Computed values

Crystal, Symmetry, Method, K_0 [GPa], experiment
AgTa2Te4, Pm, r2SCAN+rVV10, 59, -
NTi, -, r2SCAN meta-GGA, 297, bulk modulus = 288 GPa (rock salt (B1))
Al35N36Pt, P3m1, r2SCAN meta-GGA, 209, -
Pr2Pt6Ga, C2/m, r2SCAN meta-GGA, 160, -
BaRh2Sn2, I4/mmm, GGA-PBEsol, 74, -
Ag2GeHgS3Se, Pc, r2SCAN+rVV10, 46, -
Nb5O9Ra2, P4/mmm, r2SCAN meta-GGA, 188, -
wurtzite ZnSe, P63mc, r2SCAN+rVV10, 68, "ZnSe (zincblende, F-43m): bulk modulus = 62 GPa (ultrasonic)"
C18CrRh17V36, P-6m2, GGA-PBEsol, 262, -
Bi3Rb2, Fmmm, r2SCAN+rVV10, 15, -
Sb2OF8, P2/c, r2SCAN+rVV10, 19, -
MgMnS4Ti, Imma, r2SCAN meta-GGA, 73, -